formula	symmetry	case	theory	remark	result
Sr-Ga-Al compound SrGa$_2$Al$_2$	Imm2	-	GGA-PBEsol	-	density of states within about 0.2 eV of the Fermi energy 0.229 states/eV per atom
PdNiSi4	R-3m	on the lattice of CoNiSi4	optB86b-vdW	-	density of states within about 0.2 eV of the Fermi energy 0.312 states/eV per atom
TaWS$_2$Se$_2$	P3m1	-	vdW-DF-C09	doubtful: the average over energy may be far from the value at the Fermi level itself, and can even change the other way	density of states within about 0.2 eV of the Fermi energy 0.442 states/eV per atom
Au-Ag-Sn compound Au$_3$Ag$_3$Sn$_2$	Pm	+3% shear strain between [001] and [010]	vdW-DF-C09	doubtful	density of states within about 0.2 eV of the Fermi energy 0.300 states/eV per atom
Sn$_2$CGe	P3m1	+1% uniaxial strain along [0001]	AM05	-	density of states within about 0.2 eV of the Fermi energy 0.208 states/eV per atom; average v$_F$ 3.992 10⁵ m/s; energy relative to the unstrained structure 1.002 meV per atom; tension-positive uniaxial stress 1.403 GPa
Hf$_2$Zr$_2$CN$_3$	P-6m2	-	GGA-PBE	-	density of states within about 0.2 eV of the Fermi energy 0.246 states/eV per atom
Nb$_2$CSi	R-3m	-	GGA-PBE	-	density of states within about 0.2 eV of the Fermi energy 0.661 states/eV per atom; average v$_F$ 4.993 10⁵ m/s
Pt$_2$Pd$_2$Si$_3$Ge	Pm	-	PBEsol+SOC	-	density of states within about 0.2 eV of the Fermi energy 0.282 states/eV per atom
tantalum tungsten rhenium phosphide TaWReP$_3$	Cm	-	GGA-PBEsol	-	density of states within about 0.2 eV of the Fermi energy 0.395 states/eV per atom
Co4NiAl5	P4/m	-2.4% biaxial strain in the (001) plane	PW91	-	density of states within about 0.2 eV of the Fermi energy 0.531 states/eV per atom; electron spin polarization in an energy window around E$_F$ 20.00 %; max. atomic spin moment m$_s$ 0.234 Bohr magnetons
zirconium rhenium sulfide ZrReS$_4$	P-6m2	on the lattice of MoReS4	PBE+D3(BJ)	-	density of states within about 0.2 eV of the Fermi energy 0.827 states/eV per atom
ThCu2	P6/mmm	-	r2SCAN+rVV10	-	density of states within about 0.2 eV of the Fermi energy 0.634 states/eV per atom; average v$_F$ 4.373 10⁵ m/s
Ag-Co-Al compound AgCoAl$_3$	R3m	-	GGA-PBE	-	density of states within about 0.2 eV of the Fermi energy 0.654 states/eV per atom; electron spin polarization in an energy window around E$_F$ -34.01 %; max. atomic spin moment m$_s$ 1.067 Bohr magnetons; intraband plasma frequency ω$_p$ (isotropic average) 6.138 eV; ω$_p$ (basal plane) 6.169 eV; unscreened plasma frequency along c 6.076 eV
L12 Cu$_3$Au	-	-	DFT-LDA	-	density of states within about 0.2 eV of the Fermi energy 0.247 states/eV per atom
hafnium zirconium titanium nitride Hf$_2$ZrTiN$_4$	R3m	+1% uniaxial strain along [11-20]	GGA-PBEsol	-	density of states within about 0.2 eV of the Fermi energy 0.316 states/eV per atom; energy relative to the unstrained structure 1.244 meV per atom; tension-positive uniaxial stress 3.727 GPa
CsCl-type ScPt	-	-	GGA-PBEsol	-	density of states within about 0.2 eV of the Fermi energy 0.586 states/eV per atom; average v$_F$ 7.667 10⁵ m/s; melting temperature T$_m$ 2161 K
calcium titanium chromium oxide Ca$_2$TiCrO$_6$	P4/mmm	-	GGA-PBE	-	density of states within about 0.2 eV of the Fermi energy 0.311 states/eV per atom; electron spin polarization in an energy window around E$_F$ 99.41 %; max. atomic spin moment m$_s$ 1.826 Bohr magnetons
Ti2Te3S	-	sheet, -1.5% biaxial strain in its plane	WC	-	density of states within about 0.2 eV of the Fermi energy 0.663 states/eV per atom; energy relative to the unstrained structure 4.363 meV per atom; mean in-plane stress (σ$_{xx}$ + σ$_{yy}$)/2 (negative in compression) -1.098 N/m
scandium vanadium indium carbide ScVInC	P-6m2	-	r²SCAN	-	density of states within about 0.2 eV of the Fermi energy 0.392 states/eV per atom
hafnium titanium niobium nitride HfTiNb$_2$N$_4$	P2/m	-	GGA-PBE	-	density of states within about 0.2 eV of the Fermi energy 0.402 states/eV per atom
Pb2Si3C3Sn2	P3m1	-	r²SCAN	-	density of states within about 0.2 eV of the Fermi energy 0.300 states/eV per atom
iron cobalt boride FeCoB$_2$	P2$_1$/m	-	GGA-PBEsol	-	density of states within about 0.2 eV of the Fermi energy 0.669 states/eV per atom; electron spin polarization in an energy window around E$_F$ -67.32 %; max. atomic spin moment m$_s$ 0.979 Bohr magnetons
titanium molybdenum nitride Ti$_3$MoN$_2$	Imm2	-	r²SCAN	-	density of states within about 0.2 eV of the Fermi energy 0.606 states/eV per atom
In$_2$NSb	R3m	-	GGA-PBEsol	-	density of states within about 0.2 eV of the Fermi energy 0.367 states/eV per atom; average v$_F$ 5.263 10⁵ m/s
HfVN2	R-3m	on the lattice of TiVN2	TPSS	-	density of states within about 0.2 eV of the Fermi energy 0.405 states/eV per atom; average v$_F$ 5.334 10⁵ m/s
vanadium tungsten carbide V$_2$WC$_3$	I4/mmm	-	GGA-PBE	-	density of states within about 0.2 eV of the Fermi energy 0.526 states/eV per atom
Be-Mn-Zn compound Be$_4$MnZn	F-43m	-	GGA-PBEsol	-	density of states within about 0.2 eV of the Fermi energy 0.313 states/eV per atom; electron spin polarization in an energy window around E$_F$ -63.38 %; max. atomic spin moment m$_s$ 2.472 Bohr magnetons
Pb$_2$GeSn	P3m1	-	GGA-PBE	-	density of states within about 0.2 eV of the Fermi energy 0.413 states/eV per atom
Mn-Co-Ni compound MnCo$_4$Ni$_3$	P-4m2	-2% uniaxial strain along [001]	GGA-PBE	-	density of states within about 0.2 eV of the Fermi energy 1.006 states/eV per atom; max. atomic spin moment m$_s$ 3.005 Bohr magnetons; energy relative to the unstrained structure 2.306 meV per atom; tension-positive uniaxial stress -3.019 GPa
alpha-Sn	Fd-3m	+1.6% uniaxial strain along [001]	GGA-PBEsol	-	density of states within about 0.2 eV of the Fermi energy 0.070 states/eV per atom; energy relative to the unstrained structure 1.018 meV per atom; tension-positive uniaxial stress 0.641 GPa
W$_2$O$_3$S$_3$	Cmm2	at 4 GPa	DFT-LDA	-	density of states within about 0.2 eV of the Fermi energy 0.154 states/eV per atom
calcium nickel germanide CaNi$_2$Ge$_2$	I4/mmm	-	GGA-PBEsol	-	density of states within about 0.2 eV of the Fermi energy 0.615 states/eV per atom; intraband plasma frequency ω$_p$ (isotropic average) 5.330 eV; ω$_p$ (basal plane) 5.329 eV; unscreened plasma frequency along c 5.330 eV; mean ρ$_0$ × λ over crystal directions 9.525 10⁻¹⁶ Ω m²; in-plane ρλ product 8.836 10⁻¹⁶ Ω m²